Task: estimate the r2SCAN ΔSCF on r2SCAN+rVV10 geometries result for a surface W atom (bonded to 10 W, and to C of the adsorbate; level with the adsorbate-free surface's top heavy atom; one of 2 alike) beside reacted GaMe3 (split into CH3Ga (on W) and 2 × CH3 (on W)) on bare (110)-oriented tungsten surface (at a coverage of 0.88/nm²) (remark: its lab check passed, but had no case like this; other products may be lower).
Answer: binding energy of the W 4f7/2 photoemission line (zero at the Fermi level, calibrated using one measured line) 31.20 eV, W 4f7/2 BE shift from the substrate signal -0.19 eV, W 4f7/2 initial-state shift vs. the substrate line -0.09 eV and W 4f7/2 XPS shift due to final-state effects, measured from the substrate's own peak -0.10 eV

Q: What does LDA give for sphalerite-structure AlN:(Zn,Ti) with 25 at.% Zn and 25 at.% Ti relative to all cations (relaxed lattice parameters and positions (zero stress), one Al$_{24}$Zn$_{12}$Ti$_{12}$N$_{48}$ SQS, no configurational averaging) (remark: the same calculation in HSE06 missed its lab check)?
A: The calculated band gap E$_{g}$ (counting any defect levels) is 0.96 eV.

Q: What does HSE06 give for As$_{Hf}$ in monoclinic HfO$_{2}$ (space group P2$_{1}$/c) (charge 0, spin 1/2, about C1 symmetry, nucleus: Hf with 7 O at 2.03 to 2.24 Å, 3.69 Å from the atom with the most spin) (remark: this charge is never the stable one; the isotropic part lacks core polarization)?
A: The Hf-177 isotropic HFCC is 12.1 MHz and the b(¹⁷⁷Hf) in A∥ = a + 2b is 1.55 MHz.

Q: What does r2SCAN+rVV10 on rev-vdW-DF2 geometries give for an ordered monolayer of the amine C4H11N (R-NH2 → RNH2*, R = butyl) on bare (0001)-oriented ruthenium surface (1-molecule cell, 3.97 molecules/nm²) (remark: not checked against measurements)?
A: The grafting energy per molecule from the vapour onto the ungrafted surface (favourable when negative) is -1.48 eV and the bare-surface work function Φ$_{0}$ is 5.17 eV.